Calculated properties

tetragonal ZnCu₄Sc₅ (space group P4/mmm) by r²SCAN -> real permittivity ε′ at 633 nm -1.6, imaginary part of the dielectric function at 633 nm 8.4
tetragonal GaIn₃Zn₄Ca₂ (space group P4̄m2) by r²SCAN -> width of the energy range where the principal components of Re ε differ in sign 0.00 eV, average interband contribution to Im(ε) in the 800–2500 nm range 18